Simulation summary

At the DFT-HSE06 level, an added F atom (bonded to 1 Hf at 2.12 Å and 1 Zr at 2.13 Å with an angle of 123°; 0.7 Å into the orthorhombic Hf0.5Zr0.5O2 from the interface) at an O vacancy with added F (charge 0; spin moment 1 μB; 0.7 Å into the orthorhombic Hf0.5Zr0.5O2 from the interface) in a stack of o-Hf0.5Zr0.5O2(100) on a-SiO2 (remark: one small model of the interface; the alloy is an ordered stand-in) shows an IAO atomic charge of fluorine in the electronic ground state of -0.50 e.
At the DFT-HSE06 level, an added F atom (bonded to 1 Al at 1.84 Å; 2.1 Å into the amorphous Al2O3 from the interface) at an O vacancy with added F (charge +1; 2.1 Å into the amorphous Al2O3 from the interface) in a stack of a-Al2O3-coated a-InGaZn4O7 (remark: one small model of the interface) shows an IAO atomic charge of fluorine in the electronic ground state of -0.51 e.